Computed values

DFT-r2SCAN run on amorphous In-Ga-Zn oxide (In:Ga:Zn = 5:1:6), O atom (bonded to 1 In and 3 Zn; 3.40 Å from the defect) at an O vacancy holding one H (charge -1; as H on metal; the missing O was bonded to 1 In, 1 Ga and 2 Zn; nearest metals Zn at 1.9 Å, Ga at 1.9 Å, In at 2.2 Å, Zn at 2.3 Å and Zn at 3.4 Å) (remark: not checked against measurements; a learned potential made the glass; it may ionize in a larger cell; metals trap two of the electrons, and in HSE06 such forms are almost never as stable as charge +1; without the cell's charged background, about 0.2 eV higher per unit of positive charge; with the core hole its sign may differ) finished: ΔEB(O 1s, initial state) with respect to the pristine-film O average = 0.33 eV, change in the atom's initial-state O 1s binding energy on introducing the defect = -0.10 eV
DFT-r2SCAN run on low-density non-crystalline InGaZnO₄ (mass density 4.75 g/cm³), O atom (bonded to 3 In and 1 Zn; 3.91 Å from the defect) at interstitial H (charge -1; as H on metal; nearest metals Ga at 1.6 Å, In at 2.6 Å, Zn at 2.7 Å, In at 3.4 Å and Ga at 3.6 Å) (remark: not checked against measurements; a learned potential made the glass; usually not the lowest form at this charge; without the cell's charged background, about 0.2 eV higher per unit of positive charge; with the core hole its sign may differ) finished: ΔEB(O 1s, initial state) with respect to the pristine-film O average = 0.48 eV, change in the atom's initial-state O 1s binding energy on introducing the defect = -0.09 eV
DFT-r2SCAN run on amorphous mixed oxide of indium, gallium and zinc in the atomic proportions 1:3:2, O atom (bonded to 1 In, 1 Ga and 1 Zn; 3.12 Å from the defect) at an O vacancy holding one H (charge +1; as H on metal; the missing O was bonded to 1 In, 1 Ga and 2 Zn; nearest metals Ga at 1.7 Å, Zn at 2.1 Å, Zn at 2.3 Å, In at 2.8 Å and Ga at 3.5 Å) (remark: not checked against measurements; a learned potential made the glass; without the cell's charged background, about 0.2 eV higher per unit of positive charge; with the core hole its sign may differ) finished: ΔEB(O 1s, initial state) with respect to the pristine-film O average = 0.31 eV, change in the atom's initial-state O 1s binding energy on introducing the defect = 0.30 eV
DFT-r2SCAN run on amorphous InZnO_x (In/Zn = 5/1), O atom (bonded to 4 In and 1 Zn; 3.44 Å from the defect) at an O vacancy holding two H (charge +2; as one H on metal and a hydroxyl; the missing O was bonded to 4 In and 1 Zn; nearest metals Zn at 2.0 Å, In at 2.3 Å, In at 2.6 Å, In at 2.7 Å and In at 2.8 Å) (remark: not checked against measurements; a learned potential made the glass; without the cell's charged background, about 0.2 eV higher per unit of positive charge; with the core hole its sign may differ) finished: ΔEB(O 1s, initial state) with respect to the pristine-film O average = -0.24 eV, change in the atom's initial-state O 1s binding energy on introducing the defect = 0.12 eV
DFT-r2SCAN run on amorphous GaZnO_x (Ga/Zn = 1/2), O atom (bonded to 2 Ga and 1 Zn; to 2 Ga and 2 Zn without the defect; 3.69 Å from the defect) at an O vacancy holding one H (charge +1; as H on metal; the missing O was bonded to 2 Ga and 1 Zn; nearest metals Ga at 1.8 Å, Zn at 1.9 Å, Zn at 2.5 Å, Ga at 3.2 Å and Zn at 3.6 Å) (remark: not checked against measurements; a learned potential made the glass; includes a lasting rearrangement of the glass; without the cell's charged background, about 0.2 eV higher per unit of positive charge; with the core hole its sign may differ) finished: ΔEB(O 1s, initial state) with respect to the pristine-film O average = -0.01 eV, change in the atom's initial-state O 1s binding energy on introducing the defect = -0.22 eV
DFT-r2SCAN run on amorphous In-Ga-Zn oxide (In:Ga:Zn = 1:2:1), O atom (bonded to 2 Ga and 1 Zn; 2.82 Å from the defect) at interstitial H (charge -1; as H on metal; nearest metals Ga at 1.6 Å, Zn at 2.1 Å, Ga at 2.7 Å, Ga at 3.1 Å and Ga at 3.2 Å) (remark: not checked against measurements; a learned potential made the glass; usually not the lowest form at this charge; includes a lasting rearrangement of the glass; without the cell's charged background, about 0.2 eV higher per unit of positive charge; with the core hole its sign may differ) finished: ΔEB(O 1s, initial state) with respect to the pristine-film O average = -1.00 eV, change in the atom's initial-state O 1s binding energy on introducing the defect = -0.06 eV
DFT-r2SCAN run on amorphous mixed oxide of indium, gallium and zinc in the atomic proportions 2:1:2, O atom (bonded to 2 Ga and 2 Zn; to 2 Ga and 1 Zn without the defect; 2.89 Å from the defect) at an O vacancy (charge 0; the missing O was bonded to 1 In and 2 Ga; nearest metals Ga at 1.2 Å, In at 1.9 Å, Ga at 2.1 Å, Ga at 3.3 Å and Zn at 3.4 Å) (remark: not checked against measurements; a learned potential made the glass; it may ionize in a larger cell; with the core hole its sign may differ) finished: ΔEB(O 1s, initial state) with respect to the pristine-film O average = -0.20 eV, change in the atom's initial-state O 1s binding energy on introducing the defect = -0.30 eV
DFT-r2SCAN run on amorphous mixed oxide of indium, gallium and zinc in the atomic proportions 10:1:1, O atom (bonded to 4 In; 1.88 Å from the defect) at an O vacancy holding one H (charge -1; as H on metal; the missing O was bonded to 4 In; nearest metals In at 1.7 Å, In at 1.9 Å, In at 2.2 Å, In at 3.1 Å and In at 3.7 Å) (remark: not checked against measurements; a learned potential made the glass; it may ionize in a larger cell; metals trap two of the electrons, and in HSE06 such forms are almost never as stable as charge +1; without the cell's charged background, about 0.2 eV higher per unit of positive charge; with the core hole its sign may differ) finished: ΔEB(O 1s, initial state) with respect to the pristine-film O average = 0.08 eV, change in the atom's initial-state O 1s binding energy on introducing the defect = 0.35 eV